Computed values

Calculations on the reaction Ru(CO)4* → Ru(CO)3* + CO* on Ru(0001) with rev-vdW-DF2 (remark: it probably has a faster way to split; an earlier saddle may be higher) yield a transition-state Ru–O bond length for the bond being broken of 2.75 Å, an imaginary frequency of the transition state (magnitude, rigid slab) of 9 cm^-1, a net Bader charge on the adsorbate in the activated complex of -0.77 e and a ΔE_ZPE‡ for the forward reaction of 0.01 eV.
With r2SCAN+rVV10, we obtain for the reaction O-H* + AlMe2(OiPr) → O-AlMe2* + iPrOH (AlMe2(OiPr) = isopropoxodimethylaluminium) at a full inhibitor layer of acetylacetone (enol) (bound by Hacac + OH* → C5H7O2* + H2O; 3.6 per nm²), less one molecule per cell, on amorphous Al2O3 film surface with an areal OH density of 7.2/nm² (supercell area of 1.11 nm²) (remark: not checked against measurements; one patch of a glass that a learned potential made; the slab has a lower form) a ΔE_rxn (separated reactants → separated products) of -1.02 eV.
With HSE06 hybrid DFT, we obtain for V_O near the interface of SiO2 on Si0.5Ge0.5(001), Si0.5Ge0.5 lattice-matched in plane to Si (2.1 Å inside amorphous SiO2 from interface 2, site coordinated by 2 Si, Fermi level at the valence band maximum of Si0.5Ge0.5, relative to O2 molecules) (remark: one site in one model; the defect moves or rebonds away from this site; not checked against measurements) an E^f (q = +2) of 8.27 eV and an E^f (q = +1) of 7.57 eV.
Calculations on tetrakis(dimethylamido)molybdenum adsorbed on a full inhibitor layer of acetylacetone (enol) (bound by Hacac → C5H7O2* + ½ H2; 3.4 per nm²) on TiN (100), bare (supercell area of 1.78 nm²) with r2SCAN+rVV10 (remark: its electronic state is in doubt) yield a shortest H···H distance between the molecule and an inhibitor of 2.24 Å, a height of the precursor Mo atom above the topmost heavy atom of the undisturbed layer of 4.2 Å and a net Bader charge of the adsorbed molecule of 0.03 e.
Calculations on the electron-attachment-induced fragmentation of vapor-phase CoOI2 into CoOI⁻ and neutral I with ωB97M-V//ωB97X-D3(BJ) (remark: not checked against measurements; a ground state's spin is unsure) yield a thermochemical threshold at 0 K of -2.41 eV.
Calculations on a Cl atom (in ClMoO2; bonded to Mo) of the adsorbed product of the step O-H* + MoO2Cl2 → O-MoO2Cl* + HCl on hydroxylated monoclinic HfO2(-111), with 2.3 terminal OH and 2.3 bridging OH per nm² (coverage 0.76 per nm²) with r2SCAN+rVV10 (remark: the product may have lower forms) yield a length of the Cl–Mo bond of 2.27 Å and a height above the topmost non-hydrogen atom of the adsorbate-free surface of 2.9 Å.
Calculations on the reaction Cl(g) → Cl(surface) on monolayer MoS2 with 8.6 Cl per nm² adsorbed (cell area 1.40 nm²) with RPBE//r2SCAN+rVV10 (remark: not checked against measurements; a rebuilt layer, which a real surface needn't reach) yield an integral reaction energy at this coverage, averaged from zero coverage of -0.93 eV.
Calculations on the reaction SiH2F2* → SiH2F* + F* on W(110) with rev-vdW-DF2 (remark: not checked against measurements) yield a reaction energy at infinite separation of the adsorbed species of 0.12 eV.
With HSE06 hybrid DFT, we obtain for interstitial H near the interface of Si3N4 on the polar faces of Al0.25Ga0.75N (3.6 Å into the Al0.25Ga0.75N from interface 1, the metal face, (0001), of Al0.25Ga0.75N against Si3N4, bonded to 1 N at charge +1, bonded to 1 Al + 2 Ga at charge -1) (remark: one site in one model; its depth differs with its charge; this method missed its lab check; includes rebonding) a mass-weighted distortion ΔQ (+1/-1) of 6.8 amu^½ Å.
Calculations on HN(CH3)2 on the mixed silicon/titanium-terminated Ti5Si3 (0001) surface with rev-vdW-DF2 (remark: this method missed its lab check; the program warned about an electronic state) yield an adsorption energy E_ads (negative = bound) of -1.42 eV and a formation energy w.r.t. CH4(g) + NH3(g) + H2(g) of 0.47 eV.
Calculations on C2H6 adsorbed on bare bixbyite Y2O3(111) (coverage 0.52 per nm², intact) with rev-vdW-DF2//r2SCAN+rVV10 yield an adsorption energy (negative if bound) of -0.39 eV.
Calculations on NH2* → NH* + H* on the Si-terminated Mo3Si(110) surface with harmonic transition-state theory on r2SCAN+rVV10//rev-vdW-DF2 (remark: the same calculation in rev-vdW-DF2 missed its lab check on barriers) yield a log10 of the forward rate coefficient in s⁻¹ at 200 °C of -2.2, a log10 of the forward rate coefficient in s⁻¹ at 300 °C of 0.5, a log10 of the forward rate coefficient in s⁻¹ at 400 °C of 2.4 and a log₁₀(k_−1/s⁻¹), reverse step, per site with θ = 1 for each reacting adsorbate, T = 300 °C of 3.8.
With PBEsol on r2SCAN geometries, we obtain for interstitially incorporated Y in amorphous SiO2 (q = +1, midgap Fermi level, mean over the most stable site in each supercell) (remark: not checked against measurements; a learned potential made the glass) a formation energy in the Y-rich limit (bulk Y reference) of -1.17 eV and a solution energy relative to an isolated Y atom of -5.78 eV.
With scalar-relativistic MP2, we obtain for an isolated system of one neutral selenium atom and one neutral tantalum atom (lowest electronic state found, head-on collision, vs. center-of-mass energy) (remark: not checked against measurements) a turning-point distance for a collision energy of 1000 eV of 0.670 Å.
Calculations on the gas-phase ion-pair formation e⁻ + IrCp(CO)(PH3) → Ir(CO)(PH3)⁺ + Cp⁻ + e⁻ with B2GP-PLYP-D3(BJ)//ωB97X-D3(BJ) (remark: not checked against measurements) yield a thermochemical threshold at 0 K of 9.95 eV.
Calculations on the polar Pca2₁ phase of Hf0.5Zr0.5O2 with 6.25 cat.% La and compensating vacancies on 1.56% of O sites ((001) film, in-plane biaxial strain +3%, a single quasi-random Hf15Zr15La2O63 configuration) with r2SCAN+rVV10 yield a crystal density of 7.755 g/cm³ and an effective polar optical phonon frequency of 261 cm^-1.